Computed values

rhombohedral Y2In2Se [R-3m] was studied in BLYP (remark: doubtful: it includes the strain energy of another functional's geometry), where its formation energy equals -0.86 eV/atom. Within AM05, tetragonal K2BaPtO4 [I-4m2] is found to have a formation energy of -1.52 eV/atom. trigonal CsNaPH [P3m1] was studied in LDA, where its formation energy equals -0.41 eV/atom. Within SCAN, trigonal LaAgCdSb2 [P3m1] is found to have a formation energy of -0.62 eV/atom. trigonal MgCd3S2Te2 [P3m1] was studied in LDA, where its formation energy equals -0.60 eV/atom. Within PBEsol, monoclinic gallium orthovanadate [P2/c] is found to have a formation energy of -2.15 eV/atom. monoclinic La4S4TeSe [C2/m] was studied in LDA, where its formation energy equals -2.05 eV/atom. Within PET-OMAD-S (machine-learned potential), HgMg4SSe4 [R3m] is found to have a formation energy of -1.04 eV/atom. Within rev-vdW-DF2, trigonal LaYCu2O4 [P-3m1] (periodic 1/1 multilayer) (remark: doubtful: it includes the strain energy of another functional's geometry) is found to have a formation energy of -2.50 eV/atom. Within vdW-DF2, monoclinic TiTaC [P21/m] is found to have a formation energy of -0.60 eV/atom. tetragonal Pt3Ag [P4/mmm] was studied in r2SCAN+rVV10, where its formation energy equals 0.02 eV/atom. Within LDA, CsScTe2 [P63/mmc] is found to have a formation energy of -1.29 eV/atom. Within PBEsol, AuSn [Cmcm] is found to have a formation energy of -0.18 eV/atom. In experiments on AuSn (Δ, P63/mmc), the formation enthalpy is -30.45 kJ/mol (273 K). tetragonal BaSr2Hf3O9 [P4/mmm] was studied in MACE-MPA-0+D3(BJ) (machine-learned potential), where its formation energy equals -3.62 eV/atom. Within r2SCAN, monoclinic GaSc2Al2N5 [C2] is found to have a formation energy of -1.45 eV/atom. monoclinic Cs2RbKF4 [P2/m] was studied in r2SCAN+D3(BJ), where its formation energy equals -2.91 eV/atom.